Calculated properties

With HSE06 ΔSCF on r²SCAN+rVV10 geometries, we obtain for a surface O atom (bonded to H and Si; donating an H bond to O; 0.3 Å below the surface's top heavy atom; one of 8 alike) of α-cristobalite SiO2(101) surface with 4.9 single silanol groups per nm² (remark: its lab check passed, but had no case like this) a core-level O 1s binding energy (from the vacuum level, calibrated to one measured line) of 538.51 eV and a core-level O 1s binding-energy shift (relative to the substrate's own line) of 0.55 eV.
With HSE06 on r²SCAN geometries, we obtain for an O atom (bonded to 2 In, 1 Ga and 1 Zn; 3.60 Å from the defect) at an O vacancy holding one H (charge -1; as H on metal; the missing O was bonded to 1 In, 1 Ga and 1 Zn; nearest metals In at 1.8 Å, Zn at 1.9 Å, Ga at 2.1 Å, In at 2.7 Å and In at 3.5 Å) in amorphous InGaZnO4 (remark: such values missed their lab check; a learned potential made the glass; it may ionize in a larger cell; metals trap two of the electrons, and in HSE06 such forms are almost never as stable as charge +1) a quadrupole coupling C_Q of ¹⁷O of 1.95 MHz.
Calculations on the band of the antisymmetric deformation of GeH3 bonded to Si (2 modes per cell) at the reacting site after the step GeH4(g) → GeH3* + H* (at the two atoms of one dimer (bare Si and bare Si)) on clean Si0.75Ge0.25(001)-2×1 (2.4 nm² supercell) with rev-vdW-DF2 (remark: not checked against measurements; the product may have lower forms) yield an infrared intensity (per cell, field normal to the surface) of 2.1 km/mol.
Calculations on the reaction SiMe2(nBu)(NMe2) → C8H20NSi* + H* (by C-H scission, on the surface's metal atoms; SiMe2(nBu)(NMe2) = butyl(dimethylamino)dimethylsilane) on bare TiN(100) surface (in-plane cell area 1.16 nm², pressure of the gas 10 Pa) with transition-state theory on rev-vdW-DF2//r²SCAN+rVV10 (remark: this method missed its lab check on sticking probabilities; crowded by its periodic images) yield a Arrhenius activation energy of the reaction from the adsorbed state (250 °C) of 1.38 eV, a log10 of the rate constant of the reaction from the adsorbed state in s⁻¹ (250 °C) of -1.0, a log10 of the reverse rate constant in s⁻¹ (250 °C) of 2.5 and a log10 of the reaction probability per collision (250 °C) of -10.3.